Simulation summary

## low-density a-InGaZnO₄ (ρ = 5.53 g/cm³), Zn atom (neighbours O at 1.94, 2.04 and 2.06 Å; nearest metal Ga at 2.76 Å; 1.94 Å from the defect) at an O vacancy (charge +1; the missing O was bonded to 1 Ga and 2 Zn; nearest metals Ga at 1.6 Å, Zn at 1.9 Å, Ga at 3.0 Å, Zn at 3.2 Å and Ga at 3.7 Å)
HSE06 on r²SCAN geometries results
remark: a learned potential made the glass; this form is never the stable one in HSE06
s-projected atomic spin population (PAW sphere): 0.075 electrons
atomic p spin population (PAW sphere): 0.058 electrons
d-projected spin population within the atomic PAW sphere: 0.003 electrons

## amorphous In-Zn oxide (In:Zn = 1:3), Zn atom (neighbours O at 1.90, 1.94, 1.95 and 2.03 Å; nearest metal Zn at 2.92 Å; 4.0 Å from the defect) at an O vacancy holding two H (charge +1; as two H on metals; the missing O was bonded to 1 In and 3 Zn; nearest metals In at 1.9 Å, Zn at 2.1 Å, Zn at 2.2 Å, Zn at 2.4 Å and In at 3.3 Å)
r²SCAN results
remark: a learned potential made the glass; the structure isn't a minimum in HSE06; this form is never the stable one in HSE06
s-projected atomic spin population (PAW sphere): -0.003 electrons
atomic p spin population (PAW sphere): 0.000 electrons
d-projected spin population within the atomic PAW sphere: 0.016 electrons